Calculated properties

L12 Pt3Pb [Pm-3m] (wavelength: 633, thickness: 10) was studied in r2SCAN, for the best-conducting or the mean polarisation (remark: above a zero of ε1 at 0.31 eV that is too damped to count), where its lowest plasmon resonance energy (max-conductivity or avg. polarization) equals 21.84 eV.
CaZr2S3 [P-3m1] was studied in r2SCAN+rVV10, for the best-conducting or the mean polarisation (remark: above a zero of ε1 at 3.15 eV that is too damped to count), where its lowest plasmon resonance energy (max-conductivity or avg. polarization) equals 19.42 eV.
BaPtBi [P6_3/mmc, No. 194] (wavelength: 633, thickness: 10) was studied in PBEsol, for the best-conducting or the mean polarisation, where its lowest plasmon resonance energy (max-conductivity or avg. polarization) equals 2.54 eV.
BiTaS2 [P-6m2, No. 187] (wavelength: 633, thickness: 10) was studied in r2SCAN+rVV10, for the best-conducting or the mean polarisation, where its lowest plasmon resonance energy (max-conductivity or avg. polarization) equals 20.14 eV.
TiBF [Cmcm, No. 63] was studied in r2SCAN+rVV10, for the best-conducting or the mean polarisation, where its lowest plasmon resonance energy (max-conductivity or avg. polarization) equals 11.99 eV.
CaPtAl2 [Cmcm, No. 63] was studied in r2SCAN, for the best-conducting or the mean polarisation, where its lowest plasmon resonance energy (max-conductivity or avg. polarization) equals 14.63 eV.
Within r2SCAN, for the best-conducting or the mean polarisation, KTh2Te6 [I4/mmm] is found to have a lowest plasmon resonance energy (max-conductivity or avg. polarization) of 15.37 eV.
BaCaTl [I4mm, No. 107] (wavelength: 532, thickness: 10) was studied in PBEsol, for the best-conducting or the mean polarisation, where its lowest plasmon resonance energy (max-conductivity or avg. polarization) equals 9.01 eV.